DFT results

formula, system, functional, remark, result
am-HfO2 with a surface OH concentration of 6.7 per nm², "intact adsorbed H2O2, coverage 0.84 per nm²", r2SCAN on r2SCAN+rVV10 geometries, "one small patch, and a learned potential made the glass", change in the vacuum energy level from the adsorbate-free to the adsorbate-covered surface 0.09 eV
"amorphous multicomponent oxide with In, Ga and Zn cations in a mole ratio of 1:1:2", "O atom (bonded to 1 Ga and 2 Zn; 3.83 Å from the defect) at an O vacancy (charge +2; the missing O was bonded to 1 In, 1 Ga and 2 Zn; nearest metals Zn at 2.4 Å, Zn at 2.4 Å, Ga at 2.6 Å, Zn at 3.3 Å and Ga at 3.4 Å)", LAK on r2SCAN geometries, such values missed their lab check; a learned potential made the glass; includes a lasting rearrangement of the glass, ¹⁷O QCC (C_Q) 4.56 MHz